First-principles data

Compound	Symmetry	Case	Theory	Result
hexagonal Ba2Cl6Sr	P-62m	shear strain of +1.5% between the [1-100] and [0001] directions	r2SCAN+D3(BJ)-ATM	lowest zone-center optical phonon frequency (negative if imaginary) 57.16 cm^-1; one-third of the trace of the high-frequency dielectric tensor 3.125; directionally averaged long-wavelength refractive index 1.768
rhombohedral CdHfO3	R-3	-	r2SCAN+D3(BJ)	lowest zone-center optical phonon frequency (negative if imaginary) 107.9 cm^-1; one-third of the trace of the high-frequency dielectric tensor 4.288; directionally averaged long-wavelength refractive index 2.071; Δn (n_e − n_o) -0.085